Calculated properties

Within HSE06 on r2SCAN+rVV10 geometries, tetragonal P42/nmc Hf₀.₇₅Zr₀.₂₅O₂ with Ga substituting 6.25% of the cation sites and charge-compensating vacancies on 1.56% of the O sites (zero external stress, random alloy modelled by one Hf₂₃Zr₇Ga₂O₆₃ SQS) (remark: not checked against measurements; the tetragonal cell is distorted, and is tetragonal only on average) is found to have a calculated energy gap (counting any defect levels) of 5.82 eV. Within LDA, Sr-Sn co-doped h-BN-like GaN (4.17% Sr, 4.17% Sn of cation sites), constrained to be planar (zero external stress, random alloy modelled by one Ga₄₄Sr₂Sn₂N₄₈ SQS) (remark: the same calculation in HSE06 missed its lab check) is found to have a calculated energy gap (counting any defect levels) of 1.36 eV. Within HSE06 on r2SCAN+rVV10 geometries, wurtzite AlN with Be on 8.33% of the cation sites and Si on 8.33% of the cation sites (stress-free, one quasi-random Al40Be4Si4N48 cell, uniform polarization reversal through the layered hexagonal structure) is found to have a calculated energy gap (at the transition state) of 4.46 eV. rock salt AlN with Be on 8.33% of the cation sites and Sn on 8.33% of the cation sites (stress-free, one quasi-random Al40Be4Sn4N48 cell) was studied in r2SCAN+rVV10 (remark: the same calculation in HSE06 missed its lab check), where its calculated energy gap (counting any defect levels) equals 4.02 eV. Within HSE06, Pca2₁ Hf₀.₂₅Zr₀.₇₅O₂ with 12.5% Ga on cation sites, compensated by vacancies on 3.12% of O sites (zero external stress, random alloy modelled by one Zr₂₁Hf₇Ga₄O₆₂ SQS) (remark: not checked against measurements; the polar phase is strongly distorted) is found to have a calculated energy gap (counting any defect levels) of 5.47 eV. Within LDA, a monolayer of AlInS₃ adopting the α-In₂Se₃ structure, layer sequence S–In–S–Al–S from top to bottom (relaxed from a polar seed structure with metal-anion tetrahedra below and octahedra above) (remark: not checked against measurements; another form is lower than the polar one) is found to have a calculated energy gap of 1.48 eV. polar o-ZrO₂ with 12.5% of the cations replaced by Ti (-2% biaxial strain relative to the polar phase's (001) plane, lowest-energy orientation for this phase, one Zr₂₈Ti₄O₆₄ SQS cell) was studied in PBEsol (remark: not checked against measurements), where its calculated energy gap (counting any defect levels) equals 2.97 eV. Within HSE06 on r2SCAN+rVV10 geometries, polar orthorhombic (Pca21) Hf0.5Zr0.5O2 ((011) film at +1% biaxial strain, one quasi-random Hf16Zr16O64 cell, uniform polarization reversal with oxygen crossing the cation planes, through Pbcm) is found to have a calculated energy gap (at the transition state) of 5.70 eV. Within HSE06 on r2SCAN+rVV10 geometries, an α-In2Se3-type monolayer of In2SeTe2 (Te-In-Se-In-Te from the bottom) (relaxed from a polar start, fourfold metal below and sixfold above) (remark: not checked against measurements) is found to have a calculated energy gap of 1.51 eV. Within HSE06, tetragonal P42/nmc HfO₂ with Sr and W substituting 6.25% and 6.25% of the cations, respectively (zero external stress, random alloy modelled by one Hf₂₈Sr₂W₂O₆₄ SQS) (remark: not checked against measurements; the tetragonal cell is distorted, and is tetragonal only on average) is found to have a calculated energy gap (counting any defect levels) of 4.35 eV. a parallel bilayer of MoSi2N4 in AbBcBbA BcCaCcB stacking (under a vertical pressure of 4 GPa, sites lettered from the bottom, anions in capitals) was studied in LDA (remark: not checked against measurements), where its calculated energy gap equals 1.39 eV. Within HSE06 on r2SCAN+rVV10 geometries, the layered Ruddlesden-Popper perovskite Ca₄Zr₃O₁₀ ((001) layer biaxially strained by -2%, P21/c space group) (remark: not checked against measurements; the Ruddlesden-Popper cell can't hold tilts that may lower it) is found to have a calculated energy gap of 5.81 eV. Within DD-PBE0 on r2SCAN+rVV10 geometries, rock-salt MgO with 1 Zn for Mg in 16 formula units (stress-free, space group Im-3m) (remark: not checked against measurements) is found to have a calculated energy gap of 7.62 eV. Within r²SCAN, the tetragonal P42/nmc phase of ZrO₂ with La (3.12% of cation sites) and Sc (3.12% of cation sites), charge-balanced by vacancies on 1.56% of the O sublattice (zero external stress, random alloy modelled by one Zr₃₀LaScO₆₃ SQS) (remark: not checked against measurements) is found to have a calculated energy gap (counting any defect levels) of 4.48 eV. Within LDA, polar orthorhombic (Pca21) Hf0.5Zr0.5O2 with Al on 6.25% of the cation sites, Ti on 3.12% of the cation sites and compensating vacancies on 1.56% of the O sites (stress-free, one quasi-random Zr15Hf14Al2TiO63 cell) (remark: not checked against measurements) is found to have a calculated energy gap (counting any defect levels) of 3.31 eV. Ca-Ti co-doped h-BN-like AlN (16.7% Ca, 16.7% Ti of cation sites), constrained to be planar (wz (0001) in-plane lattice, ε∥ = 0%, 1 SQS, Al₃₂Ca₈Ti₈N₄₈) was studied in r2SCAN+rVV10 (remark: the same calculation in HSE06 missed its lab check), where its calculated energy gap (counting any defect levels) equals 0.78 eV.